First-principles data

CaNiAl6 (P4/mmm), (001) surface, ending in half a plane of Ca over Al; r²SCAN; outer atoms move out from slab middle (Ca) -0.39 Å
Cu₂HgSe₄Sn(010) slab (No. 31), terminated by 2 Se, with 2 Cu beneath; r2SCAN+rVV10; outer atoms move out from slab middle (Se) 0.06 Å
CuNi₃(201̄) slab (No. 12), terminated by half a plane of Cu, with Ni beneath; r²SCAN; outer atoms move out from slab middle (Cu) -0.07 Å
Ca₃S₂Se(101̄0) slab (No. 164), terminated by half a plane of CaSe, with CaS beneath; r²SCAN; outer atoms move out from slab middle (Ca) -0.28 Å; outer atoms move out from slab middle (Se) 0.17 Å
F₆GeMg(101̄1) slab (No. 148), terminated by half a plane of Mg, with F beneath; r²SCAN; outer atoms move out from slab middle (Mg) -1.59 Å
F₂Ge(110) slab (No. 62), Ge-terminated, with F beneath; r2SCAN+rVV10; outer atoms move out from slab middle (Ge) -0.47 Å
PuSn₃(110) slab (No. 221), terminated by half a plane of PuSn, with 2 Sn beneath; r²SCAN; outer atoms move out from slab middle (Pu) -0.23 Å; outer atoms move out from slab middle (Sn) -0.15 Å
shcherbinaite (O₅V₂), (001) slab, O-terminated, with V beneath; r2SCAN+rVV10; outer atoms move out from slab middle (O) 0.04 Å
tau-AlB₁₄Ni₂₀(100) slab, B-terminated, with 4 B beneath; r²SCAN; outer atoms move out from slab middle (B) -0.51 Å
CsDyMo₂O₈(101̄) slab (No. 13), terminated by half a plane of O, with O beneath; r²SCAN; outer atoms move out from slab middle (O) 0.27 Å
Ba₃O₄Zn(101̄4) slab (No. 167), Ba-terminated, with O beneath; r²SCAN; outer atoms move out from slab middle (Ba) -0.27 Å
Cr₂NiS₄(301̄) slab (No. 12), terminated by 2 S, with NiCr₂ beneath; r²SCAN; outer atoms move out from slab middle (S) -0.02 Å
InS(010) slab (No. 58), S-terminated, with In beneath; r²SCAN; outer atoms move out from slab middle (S) 0.51 Å
Ba₇Se₅Te(130) slab (No. 63), terminated by BaTe (out of BaTeSe₂), with 2 Ba, 2 Se (out of BaTeSe₂) and 2 Ba beneath; r2SCAN+rVV10; outer atoms move out from slab middle (Ba) -0.03 Å; outer atoms move out from slab middle (Te) -0.10 Å
Na3VF6 (P21/c), (010) surface, ending in F over F; r2SCAN+U; outer atoms move out from slab middle (F) -0.21 Å
Ga₂LaRh₂Sc(101̄0) slab (No. 164), terminated by half a plane of LaSc, with RhGa beneath; r²SCAN; outer atoms move out from slab middle (Sc) -0.22 Å; outer atoms move out from slab middle (La) -0.46 Å
BeS(100) slab (No. 136), Be-terminated, with S beneath; r²SCAN; outer atoms move out from slab middle (Be) -0.51 Å
AgCr₂O₈Sc(100) slab (No. 119), O-terminated, with O and AgScCr₂O₄ beneath; r²SCAN; outer atoms move out from slab middle (O) -0.23 Å
MnSiTb(102) slab (No. 129), Si-terminated, with Tb and Mn beneath; r²SCAN; outer atoms move out from slab middle (Si) -0.21 Å
Mo₃Si₄Tm₂(010) slab (No. 14), TmMo-terminated, with Si beneath; r²SCAN; outer atoms move out from slab middle (Mo) -0.24 Å; outer atoms move out from slab middle (Tm) 0.01 Å
Ru₂Y₅(001) slab (No. 15), Ru-terminated, with Y beneath; r²SCAN; outer atoms move out from slab middle (Ru) -0.28 Å
Fe2C (Pnnm), (101) surface, ending in Fe over C; r²SCAN; outer atoms move out from slab middle (Fe) -0.29 Å
AlCa₆Mg(103) slab (No. 139), terminated by half a plane of Mg, with Ca beneath; r²SCAN; outer atoms move out from slab middle (Mg) -0.02 Å
GdAuSn (P63mc), (10-10) surface, ending in AuSn over 2 Gd; r²SCAN; outer atoms move out from slab middle (Au) -0.21 Å; outer atoms move out from slab middle (Sn) 0.12 Å